Simulation summary

PBE+D2 predicts that wurtzite BeTe (P6₃mc, hexagonal) has a calculated bandgap energy of 2.18 eV. In the lab, BeTe (F-43m) shows a band gap of 2.8 eV.

DFT-PBE predicts that ZnSrBaO₃ (Imm2, orthorhombic) (remark: doubtful: it includes the strain energy of another functional's geometry) has a ΔEf of -2.11 eV atom⁻¹.

SevenNet-0 (machine-learned potential) gives ordered HfRuAs₀.₅P₀.₅ (P-6, hexagonal) (biaxially strained by -2% in the (0001) plane) an E_strain of 6.420 meV/atom and a mean in-plane normal stress in the tension-positive convention of -3.334 GPa.

MACE-MPA-0 (machine-learned potential) predicts that ordered GdAl₀.₅Ga₀.₅O₃ (Cm, monoclinic) has a frequency of the lowest Γ-point optical mode (negative values denote imaginary frequencies) of -125.7 cm^-1.

GFN1-xTB (tight binding) gives ordered W₀.₇₅Mo₀.₂₅S₂ (Imm2, orthorhombic) (biaxially strained by +2.25% in the (010) plane) an average volume per atom of 17.8 Å3/atom.

DFT-PBE gives ordered Mg₀.₅Zn₀.₅Se (R3m, rhombohedral) an average volume per atom of 25.2 Å3/atom.

DFT-r2SCAN predicts that PbCaPBr (Pmm2, orthorhombic) (remark: without LO-TO splitting) has a highest optical phonon frequency at Γ of 301 cm^-1.

PET-OMAD-S (machine-learned potential) predicts that RuMo₇N₈ (P-3m1, trigonal) has an average volume per atom of 9.8 Å3/atom.